Computed values

a free-standing (010) film of 10 cation layers cut from β (C2/m) Ga2O3 (indexed on a 12.2 × 3.0 × 5.8 Å cell, with 2 × (3 O replaced by 2 N) on each face per 69 Å² cell) was studied in r²SCAN+rVV10 (remark: not checked against measurements; it may have no barrier to the lower form; only metastable), where its in-plane polar displacement of cations relative to anions at the film centre (magnitude) equals 0.056 Å and its magnitude of the relative cation–anion displacement along the surface normal in the middle of the slab equals 0.015 Å.